Simulation summary

With PET-OMAD-S (machine-learned potential), we obtain for monoclinic Pt3Se4Te2 (C2/m) (remark: doubtful: it relaxed to a cell whose proportions differ from the given one's by over 8%) a bulk modulus of 62 GPa.
Calculations on tetragonal Na2HgSI (P4/mmm) with PET-OMAD-S (machine-learned potential) yield a bulk modulus of 23 GPa.